Within PBEsol, the (v_S–H_i) defect complex in 2H-tungsten(IV) sulfide (2H polytype, at the measured lattice, charge -1, C3v symmetry) (remark: the ground state's spin is unsure) is found to have a mean separation of the defect's hydrogen atom from 3 neighbouring tungsten atoms of 2.035 Å.